DFT results

Q: What does DD-RSH-CAM give for Gd1 H1 O1 in P4/nmm?
A: The magnetic moment is 2.33 μB/atom.

Q: What does MACE-MPA-0 (machine-learned potential) give for Ca2 O6 Pb1 Ti1 in Fm-3m?
A: The volume is 13.5 Å³/atom.